Task: estimate the a mean-field microkinetic model on optB88-vdW//rev-vdW-DF2 (worse than guessing on published processes) result for an AB-type thermal ALD process for Mo on Mo(110) (A = Mo((CH₃)₃CN)2(N(CH₃)₂)2, B = (CH₃)₂NNH₂) (doses: 10 Pa for 2 s then 100 Pa for 10 s, with 5 s purges) (remark: this model missed its lab check; the model has no sink for the precursor's carbon, so any that stays limits growth; saturation is unsure, as dense layers rebuild the surface; no growth of Mo, with solid C favoured; that may be false, as this functional puts deposition too far uphill).
Answer: net growth per cycle (GPC) of Mo at 100 °C 0.00 atoms/nm², net growth per cycle (GPC) of Mo at 200 °C 0.00 atoms/nm², net growth per cycle (GPC) of Mo at 300 °C 0.00 atoms/nm² and net growth per cycle (GPC) of Mo at 400 °C 0.00 atoms/nm²

Task: estimate the a mean-field microkinetic model on r2SCAN+rVV10//rev-vdW-DF2 (worse than guessing on published processes) result for Mo(PF<sub>3</sub>)<sub>6</sub>/SiH<sub>3</sub>N(CH<sub>3</sub>)<sub>2</sub> thermal ALD of Mo<sub>3</sub>Si (Mo(PF<sub>3</sub>)<sub>6</sub> dosed first) on Si-terminated Mo<sub>3</sub>Si(110) (doses: 10 Pa for 2 s then 100 Pa for 10 s, with 5 s purges) (remark: this model missed its lab check; saturation is unsure, as dense layers rebuild the surface; no growth of Mo3Si, with solid C favoured; that may be false, as this functional puts deposition too far uphill).
Answer: net growth per cycle (GPC) of Mo at 300 °C 0.00 atoms/nm², net growth per cycle (GPC) of Si at 300 °C 0.00 atoms/nm², net growth per cycle (GPC) of Mo at 400 °C 0.00 atoms/nm² and net growth per cycle (GPC) of Si at 400 °C 0.00 atoms/nm²